DFT results

We ran ωB97M-V/SMD//B3LYP-D4 on the aqueous cleavage of the B-N bond of B(OH)2-NHSiH3 (a cluster model of SiBN) by HF2⁻ (3 further explicit waters, etchant at 1 mol/L, associative path) (remark: this method missed its lab check) and found that its gas-phase electronic part of the Gibbs energy barrier at 25 °C is -39.2 kJ/mol, its continuum solvation part of the Gibbs energy barrier at 25 °C is 49.4 kJ/mol, its zero-point part of the Gibbs energy barrier at 25 °C is 5.7 kJ/mol, its thermal enthalpy part of the Gibbs energy barrier at 25 °C is 0.7 kJ/mol and its entropic (-TΔS) part of the Gibbs energy barrier at 25 °C is 50.3 kJ/mol.

When the aqueous cleavage of the Ti-N bond of Ti(OH)3-NHTi(OH)3 (a cluster model of the oxidised surface of a nitride of Ti) by two HF (3 further explicit waters, etchant at 1 mol/L, its parts already together, a path on which the metal first binds the new group) is calculated with ωB97M-V/SMD//B3LYP-D4 (remark: this method missed its lab check; rough, as its top isn't a saddle; the metal has fewer neighbors than in many solids, so may react far more easily than its film; the metal may hold too few waters; ωB97M-V's barriers on metals are below measured ones; forms with a further bridge, which can be much lower, were left out), the gas-phase electronic part of the Gibbs energy barrier at 25 °C is 4.5 kJ/mol, the continuum solvation part of the Gibbs energy barrier at 25 °C is 40.6 kJ/mol, the zero-point part of the Gibbs energy barrier at 25 °C is -5.1 kJ/mol, the thermal enthalpy part of the Gibbs energy barrier at 25 °C is -0.8 kJ/mol and the entropic (-TΔS) part of the Gibbs energy barrier at 25 °C is 2.2 kJ/mol.

When the aqueous oxidation of the Si-Si bond of SiF-Si at a corner of a ten-atom cage cut from silicon and capped with H, as on a (111) face (a cluster model of silicon) by HO2⁻ (3 further explicit waters, etchant at 1 mol/L, multistep oxidation) is calculated with ωB97M-V/SMD//B3LYP-D4 (remark: this method missed its lab check), the gas-phase electronic part of the Gibbs energy barrier at 25 °C is 108.9 kJ/mol, the continuum solvation part of the Gibbs energy barrier at 25 °C is -29.1 kJ/mol, the zero-point part of the Gibbs energy barrier at 25 °C is -11.6 kJ/mol, the thermal enthalpy part of the Gibbs energy barrier at 25 °C is 2.8 kJ/mol and the entropic (-TΔS) part of the Gibbs energy barrier at 25 °C is -7.4 kJ/mol.

We ran ωB97M-V/SMD//B3LYP-D4 on rupture of the silicon–oxygen bond of the low-k organosilicate model compound Si(CH₃)(OH)₂-OSi(OH)₃ by the F⁻ anion in an aqueous medium (1 M etchant, 3 more waters treated explicitly, associative channel) (remark: this method missed its lab check) and found that its gas-phase electronic part of the Gibbs energy barrier at 25 °C is -94.6 kJ/mol, its continuum solvation part of the Gibbs energy barrier at 25 °C is 69.6 kJ/mol, its zero-point part of the Gibbs energy barrier at 25 °C is 19.2 kJ/mol, its thermal enthalpy part of the Gibbs energy barrier at 25 °C is -6.6 kJ/mol and its entropic (-TΔS) part of the Gibbs energy barrier at 25 °C is 72.1 kJ/mol.

When aqueous Ge-Si scission with OH⁻ as the etching species (Ge(OH)₃-SiH₃ cluster for SiGe) (1 M etchant, 3 more waters treated explicitly, associative channel) is calculated with ωB97M-V/SMD//B3LYP-D4 (remark: this method missed its lab check; ωB97M-V's barriers for Ge and SiGe are far above those from measured etch rates), the gas-phase electronic part of the Gibbs energy barrier at 25 °C is -71.8 kJ/mol, the continuum solvation part of the Gibbs energy barrier at 25 °C is 90.8 kJ/mol, the zero-point part of the Gibbs energy barrier at 25 °C is 2.9 kJ/mol, the thermal enthalpy part of the Gibbs energy barrier at 25 °C is -4.4 kJ/mol and the entropic (-TΔS) part of the Gibbs energy barrier at 25 °C is 63.4 kJ/mol.

We ran ωB97M-V/SMD//B3LYP-D4 on the aqueous oxidation of the Ge-Ge bond of GeH2(OH)-GeH3 (a cluster model of germanium) by H2O2 (3 further explicit waters, etchant at 1 mol/L, multistep oxidation) (remark: this method missed its lab check; ωB97M-V's barriers for Ge and SiGe are far above those from measured etch rates) and found that its gas-phase electronic part of the Gibbs energy barrier at 25 °C is 68.6 kJ/mol, its continuum solvation part of the Gibbs energy barrier at 25 °C is 29.7 kJ/mol, its zero-point part of the Gibbs energy barrier at 25 °C is 0.5 kJ/mol, its thermal enthalpy part of the Gibbs energy barrier at 25 °C is 1.2 kJ/mol and its entropic (-TΔS) part of the Gibbs energy barrier at 25 °C is 48.4 kJ/mol.

When the NH₃-promoted aqueous-phase hydrolysis of the Si-O linkage in the Si(OSiH₃)F₂-OSiH₃ cluster representing SiO₂ (1 M etchant, 3 more waters treated explicitly, associative channel) is calculated with ωB97M-V/SMD//B3LYP-D4 (remark: this method missed its lab check), the gas-phase electronic part of the Gibbs energy barrier at 25 °C is 70.5 kJ/mol, the continuum solvation part of the Gibbs energy barrier at 25 °C is -8.7 kJ/mol, the zero-point part of the Gibbs energy barrier at 25 °C is -4.8 kJ/mol, the thermal enthalpy part of the Gibbs energy barrier at 25 °C is -1.9 kJ/mol and the entropic (-TΔS) part of the Gibbs energy barrier at 25 °C is 3.9 kJ/mol.

When Ge–Si bond cleavage in Ge(SiH₃)₂(OH)-SiH₃ (a cluster model of SiGe) by HF in aqueous solution (3 extra explicit H2O, [etchant] = 1 M, direct route, no adduct) is calculated with ωB97M-V/SMD//B3LYP-D4 (remark: this method missed its lab check; ωB97M-V's barriers for Ge and SiGe are far above those from measured etch rates), the gas-phase electronic part of the Gibbs energy barrier at 25 °C is 121.3 kJ/mol, the continuum solvation part of the Gibbs energy barrier at 25 °C is -11.5 kJ/mol, the zero-point part of the Gibbs energy barrier at 25 °C is -4.8 kJ/mol, the thermal enthalpy part of the Gibbs energy barrier at 25 °C is -0.4 kJ/mol and the entropic (-TΔS) part of the Gibbs energy barrier at 25 °C is 53.2 kJ/mol.